1. transition state for N penetration into the Mo(111) surface, 9.7×10¹⁴ N atoms/cm² adlayer (5 per cell), weakest-bound atom, others on the surface, between most stable sites at ≤ 2.15 Å and 2.15–4.3 Å depth: rev-vdW-DF2 (remark: the layer reconstructs the surface, and other reconstructions may be lower; a whole plane shifted sideways, so it may depend on the slab's size; the saddle leads to a state with another adatom moved) lower of the two N vibrational frequencies perpendicular to the path (host atoms fixed) 550 cm^-1, N vib. freq. (fixed host, higher of 2 modes ⊥ to path) 641 cm^-1